Crystal	Space group	Method	Remark	Energy of mixing from FeCo3PtNi3 and FeCo3PdNi3 in the P-4m2 structure [meV/atom]
tetragonal Fe2Co6PdPtNi6	I-42m, no. 121	PW91	doubtful: it includes the strain energy of another functional's geometry	-2.143